Relaxed structures from a DFT study of Al substituting for Si at the coincidence interface of tetragonal MoSi2(110) with Ru(0001)

They can include metastable forms and reference structures, such as a clean host or a free molecule. Learned potentials proposed many of the starting structures, and made any amorphous part.

A periodic cell (AlMo42Ru76Si83), relaxed in r2SCAN with the first 40 atoms held:
202
Lattice="11.2827 3.9183 0 2.2264 11.755 0 -0.1415 0.4858 22.0889" pbc="T T T"
Ru 4.517 6.763 18.339
Ru 7.718 11.385 18.328
Ru 2.118 11.882 18.348
Ru 8.414 4.146 18.404
Ru 5.794 4.339 18.433
Ru 3.049 4.601 18.406
Ru 10.044 6.391 18.44
Ru 10.327 11.201 18.42
Ru 9.198 13.716 18.431
Ru 4.152 2.087 18.53
Ru 1.459 2.294 18.458
Ru 1.868 7.049 18.457
Ru 11.603 8.72 18.48
Ru 8.821 8.961 18.473
Ru 7.291 6.722 18.571
Ru 6.128 9.218 18.63
Ru 3.401 9.275 18.559
Ru 4.854 11.588 18.589
Ru 11.992 13.379 18.613
Si 0.218 2.161 20.59
Si 4.746 4.825 20.564
Si 9.343 4.796 20.554
Si 2.537 6.048 20.6
Si 4.74 10 20.601
Si 9.266 10.03 20.606
Si 9.257 12.56 20.561
Mo 2.497 3.477 20.746
Mo 4.809 7.426 20.72
Si 2.464 8.647 20.668
Si 7.117 8.63 20.689
Mo 2.495 11.251 20.725
Mo 6.958 11.342 20.727
Mo 11.532 11.267 20.733
Si 4.717 12.712 20.682
Si 4.84 2.19 20.785
Mo 7.038 3.479 20.784
Si 7.064 5.976 20.786
Mo 9.29 7.379 20.767
Si 11.446 14.008 20.783
Si 11.501 8.676 20.881
Si 3.797 6.258 0.838
Si 6.022 10.168 0.843
Si 3.754 11.459 0.849
Si 8.264 11.47 0.843
Si 1.526 2.329 0.872
Si 6.068 2.341 0.899
Si 3.784 3.634 0.861
Si 8.31 3.631 0.868
Mo 1.537 4.946 0.881
Mo 6.037 4.947 0.886
Mo 10.567 4.933 0.888
Si 8.311 6.247 0.884
Si 1.51 7.545 0.864
Si 10.525 7.539 0.919
Si 6.037 7.555 0.865
Mo 3.779 8.851 0.866
Mo 8.281 8.872 0.87
Si 10.548 10.168 0.86
Mo 6.007 12.782 0.874
Mo 10.535 12.758 0.878
Si 12.81 14.08 0.876
Si 0.395 1.663 3.131
Mo 2.66 2.981 3.136
Mo 7.18 2.979 3.138
Si 4.924 4.293 3.14
Si 9.448 4.29 3.134
Si 2.648 5.588 3.141
Si 7.157 5.586 3.131
Mo 4.908 6.898 3.135
Mo 9.423 6.9 3.142
Si 2.661 8.209 3.123
Si 7.172 8.215 3.124
Si 11.698 8.213 3.142
Si 4.89 9.503 3.124
Si 9.407 9.509 3.129
Mo 2.641 10.813 3.135
Mo 7.153 10.818 3.131
Mo 11.674 10.815 3.135
Si 4.902 12.127 3.133
Si 9.418 12.126 3.133
Si 7.133 13.423 3.135
Si 11.654 13.417 3.127
Si 1.545 2.332 5.405
Si 6.064 2.337 5.403
Si 3.774 3.628 5.408
Si 8.3 3.627 5.397
Mo 1.527 4.936 5.393
Mo 6.044 4.94 5.389
Mo 10.564 4.935 5.393
Si 3.786 6.248 5.395
Si 8.311 6.245 5.399
Si 1.513 7.543 5.394
Si 6.021 7.542 5.39
Si 10.545 7.539 5.406
Mo 3.776 8.855 5.392
Mo 8.294 8.854 5.382
Si 6.041 10.173 5.397
Si 10.561 10.168 5.399
Si 3.76 11.463 5.395
Si 8.271 11.464 5.395
Mo 6.021 12.777 5.389
Mo 10.538 12.777 5.387
Si 12.811 14.085 5.398
Mo 7.181 2.998 7.646
Mo 4.907 6.889 7.646
Si 7.198 8.218 7.61
Si 9.412 9.508 7.65
Mo 7.152 10.823 7.638
Mo 11.67 10.799 7.622
Si 11.653 13.402 7.643
Si 0.413 1.667 7.683
Mo 2.66 2.982 7.653
Si 4.923 4.292 7.662
Si 9.453 4.282 7.683
Si 2.633 5.587 7.717
Si 7.172 5.584 7.668
Mo 9.435 6.878 7.656
Si 2.659 8.206 7.687
Si 11.681 8.194 7.662
Si 4.914 9.508 7.656
Mo 2.656 10.815 7.653
Si 4.909 12.133 7.68
Si 9.406 12.124 7.662
Si 7.134 13.43 7.651
Si 6.095 7.563 9.735
Mo 10.506 12.779 9.846
Si 8.346 13.998 9.832
Si 12.736 14.055 9.829
Mo 1.485 4.834 9.908
Mo 10.614 4.895 9.89
Mo 6.042 4.974 9.885
Si 10.459 7.606 9.922
Mo 3.849 8.862 9.882
Mo 8.297 8.866 9.85
Si 10.537 10.271 9.85
Si 3.808 11.375 9.935
Mo 6.024 12.833 9.895
Si 1.544 2.315 10.011
Si 3.83 3.672 9.95
Si 8.313 6.207 10.017
Si 3.773 6.279 10.027
Al 1.556 7.511 10.048
Si 6.083 10.17 10.033
Si 8.241 11.445 10.049
Si 8.315 3.679 10.057
Ru 5.568 2.859 12.008
Ru 11.421 7.017 12.001
Ru 3.63 12.488 12.037
Ru 2.867 3.044 12.054
Ru 5.939 7.528 12.134
Ru 10.258 9.527 12.068
Ru 2.111 10.229 12.096
Ru 7.223 5.046 12.203
Ru 4.412 5.27 12.168
Ru 8.728 7.287 12.152
Ru 3.224 7.721 12.217
Ru 7.513 9.853 12.177
Ru 4.812 10.032 12.173
Ru 11.731 11.911 12.234
Ru 9.131 12.096 12.221
Ru 10.58 14.287 12.195
Ru 9.835 4.858 12.287
Ru 1.751 5.57 12.263
Ru 6.373 12.197 12.271
Ru 4.199 2.1 14.243
Ru 1.48 2.314 14.249
Ru 7.293 6.667 14.245
Ru 4.563 6.843 14.248
Ru 11.573 8.691 14.231
Ru 6.089 9.117 14.247
Ru 10.378 11.121 14.247
Ru 2.179 11.798 14.242
Ru 8.45 4.147 14.343
Ru 5.775 4.368 14.275
Ru 2.996 4.555 14.262
Ru 10.047 6.469 14.257
Ru 1.817 7.086 14.342
Ru 8.826 8.906 14.272
Ru 3.376 9.333 14.273
Ru 7.649 11.373 14.333
Ru 4.892 11.601 14.275
Ru 11.951 13.465 14.262
Ru 9.136 13.702 14.251
Ru 2.895 2.993 16.344
Ru 9.898 4.871 16.29
Ru 4.448 5.236 16.278
Ru 11.778 11.876 16.349
Ru 9.099 12.101 16.282
Ru 3.601 12.482 16.35
Ru 5.598 2.784 16.369
Ru 7.166 5.124 16.385
Ru 1.706 5.479 16.373
Ru 11.465 7.126 16.374
Ru 8.721 7.337 16.354
Ru 5.982 7.552 16.386
Ru 3.269 7.773 16.354
Ru 10.256 9.576 16.377
Ru 7.503 9.773 16.364
Ru 4.79 10.012 16.37
Ru 2.071 10.225 16.379
Ru 6.314 12.281 16.379
Ru 10.638 14.299 16.374

A periodic cell (AlMo42Ru76Si83), relaxed in r2SCAN with the first 40 atoms held:
202
Lattice="11.2827 3.9183 0 2.2264 11.755 0 -0.1415 0.4858 22.0889" pbc="T T T"
Ru 4.517 6.763 18.339
Ru 7.718 11.385 18.328
Ru 2.118 11.882 18.348
Ru 8.414 4.146 18.404
Ru 5.794 4.339 18.433
Ru 3.049 4.601 18.406
Ru 10.044 6.391 18.44
Ru 10.327 11.201 18.42
Ru 9.198 13.716 18.431
Ru 4.152 2.087 18.53
Ru 1.459 2.294 18.458
Ru 1.868 7.049 18.457
Ru 11.603 8.72 18.48
Ru 8.821 8.961 18.473
Ru 7.291 6.722 18.571
Ru 6.128 9.218 18.63
Ru 3.401 9.275 18.559
Ru 4.854 11.588 18.589
Ru 11.992 13.379 18.613
Si 0.218 2.161 20.59
Si 4.746 4.825 20.564
Si 9.343 4.796 20.554
Si 2.537 6.048 20.6
Si 4.74 10 20.601
Si 9.266 10.03 20.606
Si 9.257 12.56 20.561
Mo 2.497 3.477 20.746
Mo 4.809 7.426 20.72
Si 2.464 8.647 20.668
Si 7.117 8.63 20.689
Mo 2.495 11.251 20.725
Mo 6.958 11.342 20.727
Mo 11.532 11.267 20.733
Si 4.717 12.712 20.682
Si 4.84 2.19 20.785
Mo 7.038 3.479 20.784
Si 7.064 5.976 20.786
Mo 9.29 7.379 20.767
Si 11.446 14.008 20.783
Si 11.501 8.676 20.881
Si 3.795 6.26 0.837
Si 6.019 10.171 0.843
Si 3.751 11.462 0.849
Si 8.261 11.472 0.843
Si 1.523 2.331 0.872
Si 6.065 2.343 0.9
Si 3.781 3.636 0.861
Si 8.308 3.633 0.868
Mo 1.535 4.948 0.881
Mo 6.034 4.949 0.887
Mo 10.565 4.936 0.888
Si 8.309 6.25 0.884
Si 1.508 7.548 0.863
Si 10.522 7.541 0.919
Si 6.035 7.558 0.864
Mo 3.776 8.854 0.865
Mo 8.278 8.874 0.87
Si 10.545 10.171 0.86
Mo 6.004 12.785 0.874
Mo 10.533 12.76 0.878
Si 12.808 14.083 0.876
Si 0.389 1.667 3.133
Mo 2.655 2.986 3.136
Mo 7.176 2.984 3.139
Si 4.92 4.298 3.141
Si 9.443 4.295 3.135
Si 2.643 5.593 3.139
Si 7.152 5.591 3.132
Mo 4.904 6.903 3.133
Mo 9.418 6.905 3.143
Si 2.656 8.215 3.121
Si 7.167 8.22 3.124
Si 11.693 8.217 3.139
Si 4.886 9.509 3.122
Si 9.402 9.514 3.129
Mo 2.636 10.818 3.135
Mo 7.149 10.824 3.131
Mo 11.669 10.819 3.134
Si 4.897 12.132 3.133
Si 9.413 12.131 3.133
Si 7.128 13.428 3.135
Si 11.649 13.422 3.127
Si 1.538 2.34 5.404
Si 6.056 2.344 5.403
Si 3.768 3.634 5.407
Si 8.295 3.637 5.4
Mo 1.52 4.946 5.391
Mo 6.036 4.949 5.391
Mo 10.558 4.943 5.395
Si 3.78 6.256 5.388
Si 8.303 6.252 5.405
Si 6.013 7.548 5.389
Si 10.538 7.547 5.405
Si 1.504 7.551 5.39
Mo 3.768 8.862 5.387
Mo 8.287 8.863 5.382
Si 6.033 10.18 5.397
Si 10.554 10.177 5.397
Si 3.753 11.47 5.396
Si 8.263 11.472 5.395
Mo 6.013 12.784 5.389
Mo 10.533 12.781 5.387
Si 12.804 14.093 5.398
Mo 7.158 2.998 7.624
Mo 4.887 6.906 7.642
Si 7.185 8.223 7.607
Si 9.397 9.516 7.643
Mo 7.142 10.828 7.641
Mo 11.672 10.816 7.638
Si 11.635 13.431 7.643
Si 0.407 1.679 7.678
Mo 2.647 2.995 7.657
Si 4.913 4.303 7.665
Si 9.451 4.296 7.708
Si 2.628 5.589 7.691
Si 7.164 5.585 7.689
Mo 9.428 6.898 7.654
Si 2.641 8.213 7.668
Si 11.673 8.208 7.663
Si 4.901 9.518 7.657
Mo 2.654 10.815 7.654
Si 4.902 12.143 7.68
Si 9.398 12.13 7.662
Si 7.128 13.44 7.652
Si 6.059 7.592 9.731
Si 10.503 10.261 9.83
Mo 10.528 12.74 9.844
Si 8.361 14.01 9.834
Si 12.726 14.067 9.838
Si 3.812 3.686 9.945
Mo 1.472 4.907 9.898
Mo 10.649 4.933 9.892
Mo 5.987 5.019 9.896
Si 10.452 7.616 9.925
Mo 3.782 8.859 9.876
Mo 8.277 8.867 9.852
Si 3.802 11.382 9.936
Mo 6.025 12.844 9.893
Si 1.549 2.332 10.012
Si 8.295 6.228 10.032
Si 3.739 6.288 10.018
Si 6.067 10.179 10.034
Al 8.305 3.691 10.052
Si 1.534 7.509 10.051
Si 8.23 11.456 10.056
Ru 5.578 2.864 12.011
Ru 11.437 7.029 11.99
Ru 3.643 12.491 12.043
Ru 2.879 3.047 12.054
Ru 5.955 7.512 12.133
Ru 10.268 9.526 12.053
Ru 2.12 10.234 12.104
Ru 7.229 5.044 12.203
Ru 4.409 5.276 12.177
Ru 8.737 7.294 12.161
Ru 3.227 7.723 12.212
Ru 7.516 9.849 12.178
Ru 4.817 10.029 12.163
Ru 11.769 11.897 12.191
Ru 9.14 12.097 12.218
Ru 10.595 14.254 12.237
Ru 9.836 4.86 12.277
Ru 1.76 5.555 12.284
Ru 6.384 12.196 12.268
Ru 4.204 2.097 14.242
Ru 1.485 2.312 14.25
Ru 7.301 6.666 14.249
Ru 4.568 6.847 14.248
Ru 11.573 8.693 14.238
Ru 6.091 9.114 14.245
Ru 10.388 11.12 14.238
Ru 2.182 11.802 14.24
Ru 8.458 4.143 14.342
Ru 5.777 4.367 14.275
Ru 3.003 4.548 14.268
Ru 10.053 6.465 14.258
Ru 1.827 7.084 14.345
Ru 8.834 8.907 14.268
Ru 3.38 9.331 14.274
Ru 7.655 11.37 14.331
Ru 4.899 11.598 14.272
Ru 11.963 13.452 14.263
Ru 9.139 13.697 14.256
Ru 2.898 2.99 16.346
Ru 9.902 4.869 16.29
Ru 4.452 5.235 16.278
Ru 11.781 11.872 16.348
Ru 9.104 12.097 16.28
Ru 3.605 12.48 16.349
Ru 5.599 2.784 16.37
Ru 7.169 5.122 16.383
Ru 1.709 5.478 16.375
Ru 11.468 7.125 16.374
Ru 8.725 7.337 16.354
Ru 5.986 7.55 16.386
Ru 3.272 7.772 16.356
Ru 10.258 9.578 16.378
Ru 7.506 9.772 16.363
Ru 4.794 10.01 16.37
Ru 2.075 10.225 16.378
Ru 6.317 12.279 16.378
Ru 10.644 14.296 16.376

A periodic cell (AlMo42Ru76Si83), relaxed in r2SCAN with the first 40 atoms held:
202
Lattice="11.2827 3.9183 0 2.2264 11.755 0 -0.1415 0.4858 22.0889" pbc="T T T"
Ru 4.517 6.763 18.339
Ru 7.718 11.385 18.328
Ru 2.118 11.882 18.348
Ru 8.414 4.146 18.404
Ru 5.794 4.339 18.433
Ru 3.049 4.601 18.406
Ru 10.044 6.391 18.44
Ru 10.327 11.201 18.42
Ru 9.198 13.716 18.431
Ru 4.152 2.087 18.53
Ru 1.459 2.294 18.458
Ru 1.868 7.049 18.457
Ru 11.603 8.72 18.48
Ru 8.821 8.961 18.473
Ru 7.291 6.722 18.571
Ru 6.128 9.218 18.63
Ru 3.401 9.275 18.559
Ru 4.854 11.588 18.589
Ru 11.992 13.379 18.613
Si 0.218 2.161 20.59
Si 4.746 4.825 20.564
Si 9.343 4.796 20.554
Si 2.537 6.048 20.6
Si 4.74 10 20.601
Si 9.266 10.03 20.606
Si 9.257 12.56 20.561
Mo 2.497 3.477 20.746
Mo 4.809 7.426 20.72
Si 2.464 8.647 20.668
Si 7.117 8.63 20.689
Mo 2.495 11.251 20.725
Mo 6.958 11.342 20.727
Mo 11.532 11.267 20.733
Si 4.717 12.712 20.682
Si 4.84 2.19 20.785
Mo 7.038 3.479 20.784
Si 7.064 5.976 20.786
Mo 9.29 7.379 20.767
Si 11.446 14.008 20.783
Si 11.501 8.676 20.881
Si 3.796 6.258 0.837
Si 6.021 10.169 0.843
Si 3.753 11.46 0.849
Si 8.262 11.47 0.842
Si 1.525 2.329 0.871
Si 6.067 2.341 0.899
Si 3.783 3.634 0.861
Si 8.31 3.631 0.867
Mo 1.536 4.947 0.881
Mo 6.036 4.947 0.886
Mo 10.566 4.934 0.888
Si 8.311 6.248 0.884
Si 1.509 7.546 0.863
Si 10.524 7.539 0.918
Si 6.036 7.556 0.864
Mo 3.778 8.852 0.865
Mo 8.28 8.872 0.87
Si 10.547 10.169 0.86
Mo 6.006 12.783 0.874
Mo 10.535 12.758 0.877
Si 12.81 14.081 0.876
Si 0.394 1.664 3.132
Mo 2.659 2.982 3.135
Mo 7.179 2.981 3.137
Si 4.922 4.295 3.138
Si 9.447 4.292 3.134
Si 2.646 5.589 3.141
Si 7.156 5.588 3.131
Mo 4.907 6.9 3.133
Mo 9.422 6.901 3.143
Si 2.66 8.211 3.121
Si 7.171 8.217 3.123
Si 11.697 8.213 3.141
Si 4.889 9.505 3.123
Si 9.406 9.51 3.129
Mo 2.64 10.815 3.134
Mo 7.152 10.82 3.13
Mo 11.672 10.816 3.133
Si 4.9 12.129 3.134
Si 9.416 12.127 3.13
Si 7.131 13.424 3.136
Si 11.653 13.419 3.124
Si 1.541 2.334 5.407
Si 6.061 2.34 5.401
Si 3.773 3.63 5.406
Si 8.298 3.631 5.394
Mo 1.522 4.942 5.391
Mo 6.043 4.944 5.388
Mo 10.563 4.938 5.395
Si 8.308 6.249 5.401
Si 3.786 6.251 5.39
Si 1.509 7.545 5.388
Si 6.018 7.546 5.389
Si 10.544 7.543 5.41
Mo 3.774 8.857 5.388
Mo 8.291 8.857 5.381
Si 6.038 10.177 5.398
Si 10.559 10.17 5.397
Si 3.76 11.466 5.4
Si 8.267 11.466 5.393
Mo 6.02 12.778 5.39
Mo 10.535 12.778 5.383
Si 12.811 14.088 5.393
Mo 2.67 2.998 7.63
Mo 7.182 2.998 7.642
Mo 4.896 6.898 7.647
Si 7.189 8.219 7.61
Si 9.405 9.507 7.641
Mo 7.149 10.822 7.637
Mo 11.675 10.813 7.634
Si 7.136 13.434 7.649
Si 11.646 13.415 7.625
Si 0.402 1.665 7.69
Si 4.92 4.294 7.667
Si 9.447 4.284 7.681
Si 2.637 5.585 7.691
Si 7.165 5.588 7.669
Mo 9.427 6.888 7.656
Si 2.649 8.206 7.667
Si 11.685 8.192 7.683
Si 4.907 9.515 7.659
Mo 2.654 10.805 7.653
Si 4.902 12.147 7.702
Si 9.406 12.125 7.657
Si 6.074 7.566 9.739
Si 10.506 10.261 9.825
Mo 10.536 12.76 9.834
Si 8.362 13.993 9.826
Si 12.734 14.044 9.821
Mo 10.573 4.871 9.892
Mo 1.476 4.951 9.904
Mo 6.031 4.973 9.884
Si 10.465 7.596 9.947
Mo 3.793 8.853 9.877
Mo 8.287 8.86 9.853
Mo 6.075 12.814 9.897
Al 1.532 2.317 9.989
Si 3.801 3.667 9.959
Si 8.301 6.207 10.011
Si 3.751 6.282 10.009
Si 6.071 10.169 10.026
Si 3.795 11.383 9.962
Si 8.308 3.677 10.051
Si 1.541 7.506 10.054
Si 8.237 11.447 10.05
Ru 5.56 2.858 11.992
Ru 11.436 7.046 12.048
Ru 10.271 9.525 12.047
Ru 2.884 3.041 12.1
Ru 8.736 7.284 12.147
Ru 5.949 7.525 12.138
Ru 2.116 10.244 12.085
Ru 3.624 12.491 12.084
Ru 7.224 5.04 12.201
Ru 4.404 5.272 12.155
Ru 3.225 7.726 12.213
Ru 7.517 9.854 12.173
Ru 4.814 10.036 12.159
Ru 11.765 11.901 12.187
Ru 9.141 12.099 12.212
Ru 10.584 14.286 12.187
Ru 9.838 4.863 12.293
Ru 1.755 5.557 12.292
Ru 6.375 12.199 12.28
Ru 7.296 6.665 14.242
Ru 4.564 6.844 14.244
Ru 11.568 8.697 14.244
Ru 6.09 9.118 14.243
Ru 10.386 11.122 14.235
Ru 9.14 13.702 14.246
Ru 4.206 2.099 14.251
Ru 1.483 2.313 14.253
Ru 8.453 4.145 14.342
Ru 5.775 4.367 14.271
Ru 3.005 4.555 14.274
Ru 10.044 6.469 14.266
Ru 1.822 7.088 14.344
Ru 8.832 8.907 14.265
Ru 3.376 9.334 14.27
Ru 7.654 11.375 14.329
Ru 4.895 11.596 14.281
Ru 2.176 11.797 14.25
Ru 11.955 13.46 14.251
Ru 2.897 2.991 16.349
Ru 9.898 4.87 16.291
Ru 4.454 5.238 16.279
Ru 11.779 11.877 16.346
Ru 9.103 12.1 16.278
Ru 5.602 2.784 16.368
Ru 7.168 5.122 16.384
Ru 1.707 5.482 16.376
Ru 11.466 7.127 16.378
Ru 8.72 7.339 16.354
Ru 5.984 7.551 16.384
Ru 3.271 7.773 16.354
Ru 10.255 9.581 16.378
Ru 7.506 9.774 16.361
Ru 4.792 10.008 16.37
Ru 2.071 10.222 16.379
Ru 6.317 12.279 16.38
Ru 3.603 12.48 16.353
Ru 10.641 14.297 16.372

A periodic cell (AlMo42Ru76Si83), relaxed in r2SCAN with the first 40 atoms held:
202
Lattice="11.2827 3.9183 0 2.2264 11.755 0 -0.1415 0.4858 22.0889" pbc="T T T"
Ru 4.517 6.763 18.339
Ru 7.718 11.385 18.328
Ru 2.118 11.882 18.348
Ru 8.414 4.146 18.404
Ru 5.794 4.339 18.433
Ru 3.049 4.601 18.406
Ru 10.044 6.391 18.44
Ru 10.327 11.201 18.42
Ru 9.198 13.716 18.431
Ru 4.152 2.087 18.53
Ru 1.459 2.294 18.458
Ru 1.868 7.049 18.457
Ru 11.603 8.72 18.48
Ru 8.821 8.961 18.473
Ru 7.291 6.722 18.571
Ru 6.128 9.218 18.63
Ru 3.401 9.275 18.559
Ru 4.854 11.588 18.589
Ru 11.992 13.379 18.613
Si 0.218 2.161 20.59
Si 4.746 4.825 20.564
Si 9.343 4.796 20.554
Si 2.537 6.048 20.6
Si 4.74 10 20.601
Si 9.266 10.03 20.606
Si 9.257 12.56 20.561
Mo 2.497 3.477 20.746
Mo 4.809 7.426 20.72
Si 2.464 8.647 20.668
Si 7.117 8.63 20.689
Mo 2.495 11.251 20.725
Mo 6.958 11.342 20.727
Mo 11.532 11.267 20.733
Si 4.717 12.712 20.682
Si 4.84 2.19 20.785
Mo 7.038 3.479 20.784
Si 7.064 5.976 20.786
Mo 9.29 7.379 20.767
Si 11.446 14.008 20.783
Si 11.501 8.676 20.881
Si 3.796 6.258 0.839
Si 6.02 10.169 0.844
Si 8.262 11.47 0.844
Si 1.524 2.329 0.873
Si 6.066 2.341 0.9
Si 3.782 3.634 0.862
Si 8.309 3.631 0.869
Mo 1.536 4.946 0.88
Mo 6.035 4.946 0.886
Mo 10.565 4.934 0.886
Si 8.309 6.247 0.885
Si 1.509 7.546 0.864
Si 10.524 7.539 0.919
Si 6.036 7.556 0.867
Mo 3.777 8.852 0.864
Mo 8.28 8.872 0.87
Si 10.546 10.168 0.86
Si 3.753 11.46 0.851
Mo 6.006 12.783 0.874
Mo 10.534 12.758 0.877
Si 12.809 14.08 0.878
Si 0.392 1.661 3.134
Mo 2.656 2.982 3.137
Mo 7.177 2.98 3.139
Si 4.921 4.294 3.141
Si 9.445 4.291 3.136
Si 2.645 5.588 3.141
Si 7.153 5.588 3.133
Mo 4.908 6.896 3.133
Mo 9.421 6.9 3.142
Si 2.658 8.21 3.126
Si 7.169 8.214 3.129
Si 11.695 8.212 3.14
Si 4.889 9.505 3.122
Si 9.405 9.509 3.129
Mo 2.637 10.817 3.133
Mo 7.151 10.819 3.133
Mo 11.67 10.814 3.132
Si 4.897 12.128 3.139
Si 9.415 12.127 3.132
Si 7.13 13.425 3.137
Si 11.652 13.418 3.126
Si 1.541 2.328 5.407
Si 6.059 2.34 5.405
Si 3.77 3.628 5.408
Si 8.295 3.631 5.399
Mo 1.52 4.935 5.393
Mo 6.041 4.941 5.39
Mo 10.56 4.938 5.394
Si 3.78 6.247 5.39
Si 8.305 6.248 5.4
Si 1.507 7.543 5.392
Si 10.543 7.538 5.405
Si 6.005 7.556 5.406
Mo 3.752 8.844 5.359
Mo 8.298 8.855 5.382
Si 6.043 10.177 5.406
Si 10.559 10.171 5.398
Si 3.761 11.447 5.416
Si 8.27 11.469 5.395
Mo 6.019 12.784 5.391
Mo 10.533 12.778 5.387
Si 12.804 14.086 5.394
Si 7.198 8.223 7.609
Si 9.409 9.511 7.647
Mo 11.684 10.812 7.645
Si 11.646 13.415 7.633
Si 0.407 1.671 7.688
Mo 2.65 2.982 7.665
Mo 7.175 3.002 7.654
Si 4.917 4.292 7.668
Si 9.448 4.284 7.688
Si 2.631 5.578 7.692
Si 7.166 5.588 7.672
Mo 4.888 6.848 7.652
Mo 9.431 6.885 7.659
Si 2.667 8.216 7.671
Si 11.677 8.2 7.663
Al 4.926 9.516 7.672
Mo 2.612 10.827 7.664
Mo 7.181 10.844 7.65
Si 4.91 12.133 7.686
Si 9.409 12.13 7.661
Si 7.132 13.435 7.656
Si 6.058 7.584 9.717
Si 10.506 10.261 9.837
Mo 10.529 12.763 9.841
Si 8.349 13.998 9.842
Si 12.726 14.047 9.841
Mo 1.473 4.893 9.903
Mo 10.607 4.905 9.898
Mo 6.038 4.974 9.893
Si 10.453 7.608 9.926
Mo 3.771 8.824 9.93
Mo 8.286 8.858 9.86
Si 3.801 11.358 9.924
Mo 6.017 12.84 9.904
Si 1.542 2.323 10.017
Si 3.822 3.677 9.954
Si 8.3 6.212 10.018
Si 3.743 6.268 10.008
Si 6.069 10.167 10.03
Si 8.311 3.682 10.055
Si 1.53 7.492 10.055
Si 8.231 11.448 10.054
Ru 5.569 2.864 12.016
Ru 11.431 7.029 11.993
Ru 3.64 12.491 12.025
Ru 2.872 3.05 12.06
Ru 5.945 7.527 12.124
Ru 10.267 9.526 12.06
Ru 2.112 10.243 12.104
Ru 7.228 5.045 12.205
Ru 4.406 5.28 12.157
Ru 8.733 7.288 12.153
Ru 3.22 7.725 12.23
Ru 7.515 9.856 12.176
Ru 4.816 10.039 12.166
Ru 11.762 11.903 12.189
Ru 9.138 12.101 12.214
Ru 10.586 14.287 12.19
Ru 9.841 4.861 12.293
Ru 1.752 5.564 12.284
Ru 6.381 12.201 12.274
Ru 4.202 2.103 14.244
Ru 1.483 2.313 14.249
Ru 7.297 6.669 14.244
Ru 4.57 6.845 14.246
Ru 11.57 8.693 14.237
Ru 6.089 9.118 14.244
Ru 10.385 11.125 14.237
Ru 2.184 11.803 14.245
Ru 9.142 13.702 14.248
Ru 8.453 4.146 14.344
Ru 5.776 4.37 14.275
Ru 3.003 4.554 14.264
Ru 10.051 6.471 14.259
Ru 1.819 7.087 14.348
Ru 8.832 8.907 14.269
Ru 3.376 9.337 14.276
Ru 7.655 11.374 14.331
Ru 4.895 11.601 14.274
Ru 11.954 13.46 14.254
Ru 2.897 2.993 16.346
Ru 9.9 4.871 16.291
Ru 4.451 5.237 16.278
Ru 11.778 11.878 16.348
Ru 9.102 12.101 16.279
Ru 5.6 2.785 16.368
Ru 7.168 5.125 16.385
Ru 1.708 5.479 16.375
Ru 11.467 7.127 16.375
Ru 8.723 7.338 16.354
Ru 5.985 7.553 16.386
Ru 3.272 7.773 16.355
Ru 10.257 9.58 16.377
Ru 7.505 9.774 16.363
Ru 4.792 10.012 16.371
Ru 2.071 10.225 16.38
Ru 6.316 12.281 16.378
Ru 3.604 12.482 16.351
Ru 10.641 14.298 16.373
